1. HfCu2Al (P63/mmc), (10-10) surface, 10.8 Å film: HSE06 work function 3.74 eV
2. monoclinic SrAgCrTe3 (P2_1/m), (001)-oriented surface, film thickness 9.4 Å: PBEsol+SOC work function 5.02 eV
3. PtAu3, (110)-cut slab, ≈8-Å-thick layer, film plane {100} in the underlying cubic frame, outermost Au exchanged for Fe: r²SCAN work function 4.53 eV
4. monoclinic RhAsTe (P2_1/c), (010)-oriented surface, film thickness 12.3 Å: PBEsol work function 4.79 eV
5. Pd6CuZn2 (Fmmm), (100) surface, 4.0 Å film: PBEsol work function 5.12 eV
6. monoclinic HfSeTe (Cm), atomically thin sheet, 2 ML: rVV10 work function 4.95 eV
7. hexagonal ruthenium(VI) oxide (P6_322), (11-20)-oriented surface, film thickness 11.8 Å: HSE06 work function 7.00 eV
8. SrAg2Zn (R3m), (11-20) surface, 4.5 Å film: HSE06 work function 3.44 eV
9. SrPd2Sb2, (100)-cut slab, ~14 Å thick, outermost Pd replaced by Cu: HSE06 work function 4.04 eV
10. manganese aluminum, (100)-cut slab, thickness ≈ 8 Å, indices referred to the ordered cell, In substituted for the outermost Al: HSE06 (remark: doubtful) work function 4.41 eV
11. hexagonal TaNb3C2N2 (P-6m2), (11-20)-oriented surface, film thickness 6.0 Å: r²SCAN work function 4.02 eV
12. hexagonal TaSnSe2 (P-6m2), (11-20)-oriented surface, film thickness 10.2 Å: r²SCAN+SOC work function 4.24 eV
13. monoclinic AuSn4Sb2 (C2/m), (100)-oriented surface, film thickness 5.9 Å: MVS work function 4.35 eV
14. Sn3CuO4, atomically thin sheet: r²SCAN+rVV10 (remark: doubtful) work function 4.77 eV
15. hexagonal BaAg2 (P6/mmm), (11-20)-oriented surface, film thickness 7.2 Å: HSE06 work function 2.91 eV
16. NbRh (Pmma), (100) surface, 13.6 Å film: SG4 work function 4.18 eV
17. Ba2Au2Sn (Immm), (010) surface, 9.6 Å film: r²SCAN+SOC work function 3.30 eV
18. PtPd8As2 (C2/m), (110) surface, 7.7 Å film: PBEsol work function 4.72 eV
19. tetragonal VMo4Ge3 (I4/mcm), (101)-oriented surface, film thickness 6.5 Å: r²SCAN work function 4.31 eV
20. V2Ni3 (Cmcm), (001) surface, 4.1 Å film: r²SCAN (remark: doubtful) work function 4.73 eV
21. trigonal PdNiIn2Bi (P3m1), (11-20)-oriented surface, film thickness 8.9 Å: r²SCAN work function 4.32 eV
22. tetragonal SrScPt2Zn (I-4m2), (100)-oriented surface, film thickness 10.4 Å: optB86b-vdW work function 3.68 eV
23. hexagonal ZrCrGe (P-62m), (10-10)-oriented surface, film thickness 17.5 Å: PBEsol work function 3.78 eV
24. orthorhombic Sc3GaO (Cmcm), (110)-oriented surface, film thickness 6.4 Å: r²SCAN+D3(BJ)-ATM work function 3.15 eV
25. tetragonal CaZn2Al2 (P4/nmm), (110)-oriented surface, film thickness 6.2 Å: LDA work function 3.93 eV
26. Ti2SbTe2 (R-3m), sheet, 2 layers: LDA work function 4.99 eV
27. rhombohedral BaNi2Ge (R-3m), (11-20)-oriented surface, film thickness 4.1 Å: r²SCAN work function 2.88 eV
28. ScAuAg, (100)-cut slab, ~9 Å thick, outermost Ag replaced by Zn: HSE06 work function 3.62 eV
29. tetragonal ZrRhPdAl (I-4m2), (100)-oriented surface, film thickness 8.3 Å: SCAN+rVV10 work function 4.06 eV
30. tetragonal Zr2ZnIn (I4/mmm), (100)-oriented surface, film thickness 8.7 Å: BEEF-vdW work function 3.96 eV
31. tetragonal Hf2CrIn (P4/mmm), (110)-oriented surface, film thickness 9.2 Å: r²SCAN (remark: doubtful: the cells may be in different spin or electronic states, so their differences needn't come from the stated change) work function 4.56 eV
32. Cu4Al, (110)-cut slab, ≈12-Å-thick layer, film plane {210} in the underlying cubic frame, outermost Cu exchanged for Ir: HSE06 work function 4.65 eV